## the reaction TiNF2* → TiNF* + F* on N/Ti-terminated TiN(100)
RPBE//rev-vdW-DF2 results
remark: this method puts whole depositions too far uphill
reaction energy with each species adsorbed separately: 1.08 eV

## vitreous Si2N2O, reaction Si-O + H2 → Si-H + H-O of one molecule with one Si-O bond, TS, one site selected for a low TS, site geometry: d(Si–O) = 1.64 Å, ∠Si–O–Si = 115°, neighbors: 1 O + 3 N (attacked Si), 2 Si (leaving O)
r2SCAN+rVV10 results
remark: a learned potential made the glass; the attacked bond doesn't fully break
Bader atomic charge Q of the attacked silicon centre: 3.09 e
Bader charge on the leaving O atom: -1.54 e
Bader charge of the molecule-derived attacking H: -0.59 e
Bader charge q(H) of the transferred atom: 0.51 e

## HfO2 (amorphous, 6.7 surface OH per nm²), I atom (bonded to C, and to Hf of the surface) of intact adsorbed EtI, at a coverage of 0.84/nm²
HSE06 ΔSCF on r2SCAN+rVV10 geometries results
remark: its lab check passed, but had no case like this; one small patch, and a learned potential made the glass
I 3d5/2 BE (vs. E_vac of the adsorbate-free surface, one-point calibration to experiment): 625.41 eV

## clean α-Al2O3(0001) surface, Mo atom (in F4Mo; bonded to 4 F, and to 3 O of the surface) of reacted MoF6 (split into F4Mo (on Al and O) and 2 × F (on Al)), at a coverage of 0.73/nm²
PBEsol ΔSCF on r2SCAN+rVV10 geometries results
remark: its lab check passed, but had no case like this; its calibration, in a metal, may not carry over; other products may be lower; less sure, as electrons probably drifted into a level that the hole pulls down; functionals disagree widely; less sure for a transition metal in a compound
Mo 3d5/2 BE (vs. E_vac of the adsorbate-free surface, one-point calibration to experiment): 238.60 eV

## decomposition of adsorbed MoO2(CH3)Br to adsorbed MoO2Br and adsorbed CH3 on the Mo(110) surface
harmonic transition-state theory on rev-vdW-DF2 results
remark: this method missed its lab check on barriers
log10 of the forward rate constant in s⁻¹ at 200 °C: 10.0
log10 of the forward rate constant in s⁻¹ at 300 °C: 10.5
log10 of the forward rate constant in s⁻¹ at 400 °C: 10.8
log10 of the reverse rate constant in s⁻¹ at 300 °C, per site at unit coverages: 7.7

## gas-phase dissociative electron attachment e⁻ + InH3(NMe3) → InH2(NMe3) + H⁻
CCSD(T)//ωB97X-D3(BJ) results
remark: not checked against measurements
thermochemical threshold at 0 K: 2.47 eV

## S substituting for Ni at the (110) twin boundary in MnP-type NiSi, substituting on the most open Ni site, one solute atom per 0.68 nm²
r2SCAN results
remark: not checked against measurements
bulk-to-segregation-site energy difference for the solute, substitutional in bulk NiSi as reference (negative = exothermic segregation): -0.39 eV

## alpha-quartz SiO2 (space group P3221), B on Si's site next to P on Si's site, charge -1, spin 1/2, about C1 symmetry, nucleus: P with 4 O at 1.60 to 1.75 Å, part of the defect and with the most spin
PBEsol on HSE06 geometries results
remark: this charge is never the stable one
net unpaired spin inside the atomic Voronoi polyhedron: 0.480 electrons

## amorphous Si3N4 with 4.3×10¹⁴ cm⁻² NH2 and 4.3×10¹⁴ cm⁻² NH, reaction [C5H7O2]* + Mo(MeCp)(CO)2(NO) → [C5H7O2]Mo(MeCp)(CO)(NO)* + CO (Mo(MeCp)(CO)2(NO) = dicarbonyl(methylcyclopentadienyl)(nitrosyl)molybdenum) at a full inhibitor layer of acetylacetone (enol) (bound by Hacac + NH2* → C5H7O2* + NH3; 3.4 per nm²), lateral cell area 1.16 nm², under 10 Pa of gas
transition-state theory on HSE06-D3(BJ)//r2SCAN+rVV10 results
remark: not checked against measurements; from a constrained structure, not a true saddle; its edge-sharing tetrahedra may be unusually reactive; one patch of a glass that a learned potential made; the slab has a lower form; with estimated vibrations
activation energy of the reaction from the adsorbed state, from the local Arrhenius slope at 250 °C: 1.79 eV
log k (base 10, k in s⁻¹) for the surface reaction from the adsorbed state at 250 °C: -4.9
decadic logarithm of the reverse reaction rate constant, k in s⁻¹, at 250 °C: 6.1
log10 of the reaction probability at 250 °C: -17.6

## free pair of neutral scandium and copper atoms, lowest state found, E(AB) − E(A) − E(B)
scalar-relativistic CCSD(T) results
remark: not checked against measurements; less sure, as one determinant describes the pair poorly
interaction potential at an internuclear distance of 1.5 Å: 7.220 eV

## cyclic surface species [C(CH2CH3)(SiI3)CHCHCHCH] on the Si termination of CoSi2(111)
optB88-vdW//rev-vdW-DF2 results
remark: the same calculation in rev-vdW-DF2 missed its lab check
adsorption energy E_ads (negative = bound): -0.96 eV
formation energy ΔE_f with respect to gaseous CH4, SiH4, HI and H2: 3.93 eV

## amorphous In-Zn mixed oxide with a molar In-to-Zn ratio of 1:1, In atom (with a share of the trapped electrons; neighbours O at 2.06, 2.20, 2.43 and 2.46 Å; nearest metal Zn at 2.79 Å; 1.67 Å from the defect) at an O vacancy (charge 0; the missing O was bonded to 1 In and 3 Zn; nearest metals In at 1.7 Å, Zn at 1.7 Å, Zn at 1.7 Å, Zn at 2.6 Å and Zn at 3.3 Å)
LAK ΔSCF on r2SCAN geometries results
remark: not checked against measurements; a learned potential made the glass
In 3d BE shift vs. mean In BE of the defect-free film: -0.09 eV